Simulation summary

formula	space group	system	theory	remark	substitution energy [eV]
D022 HfGa3	-	Sn incorporated on the Ga sublattice (site 2 of 2), 1/27 substitution	DFT (LDA)	doubtful: it includes the strain energy of another functional's geometry	0.3
chalcopyrite ZnSnAs2	I-42d	Ta incorporated on the Zn sublattice, 1/8 substitution	r²SCAN+D3(BJ)	-	2.3